Computed values

| Compound | Space group | System | Functional | Remark | Result |
|---|---|---|---|---|---|
| Ta5Sn | Cmmm | - | GGA-PBEsol | - | θD from elastic constants 263.6 K |
| KCd2F5 | Immm | - | SevenNet-0 (machine-learned potential) | - | lowest Γ-point phonon frequency excluding acoustic modes (imaginary reported as negative) 26.34 cm^-1 |
| Ir8V | - | slab model of the (110) surface, about 11 Å thick ({100} on the underlying cubic axes), with Cu for the outermost Ir | HSE | doubtful | electronic DOS in a window of about ±0.2 eV centered on the Fermi energy 0.547 states/eV per atom |
| Ga2MnS3Te | P1 | neutral Ga-on-Te antisite, 35-atom cell | HISS | - | theoretical largest Eg near the Fermi energy 1.761 eV; theoretical energy gap between occupied and unoccupied states 1.761 eV; net μ_spin per cell 24 μ_B; maximum site-projected spin moment 4.514 μ_B |
| Co3Nb | R-3m | - | SevenNet-l3i5 (machine-learned potential) | - | bulk modulus 223 GPa |
| CuIn4Pt2 (11-20) | R-3m | 4.3 Å film | GGA-PBEsol | - | surface energy σ 0.98 J m⁻² |
| Ti2In | I4/mmm | Zr substituting for Ti, 1 in 18 | DFT-LDA | doubtful: it includes the strain energy of another functional's geometry | substitutional energy 0.19 eV |
| In8Se | - | (100) film, about 11 Å thick, with Fe for the outermost In | GGA-PBEsol | - | work function Φ 4.36 eV |